Computed values

[DFT (PBEsol)] intermetallic Rh5Co7 (No. 156): elastic constant C13 = 139.0 GPa, elastic constant C33 = 439.0 GPa, elastic constant C44 = 100.6 GPa, largest spin moment on one atom = 1.893 μB, Poisson's ratio (Hill average) = 0.290
[DFT (PBEsol)] intermetallic WPt6Ag (No. 123), neutral W vacancy (VW), 32-site supercell: density of states within about 0.4 eV of the Fermi level = 0.804 states/eV per atom
[TM] MgCr3VS8 (R3m), Pb substituting for Cr, 1 in 6 (remark: doubtful: the moment doesn't fit the electron count, so bands are partly filled on this k-mesh): net spin moment of the cell = 15.78 μB, largest spin moment on one atom = 2.847 μB
[r2SCAN meta-GGA] intermetallic TiMn2 (No. 227) (remark: doubtful): density of states within about 0.4 eV of the Fermi level = 0.740 states/eV per atom, spin polarisation near the Fermi level = 51.90 %, largest spin moment on one atom = 1.790 μB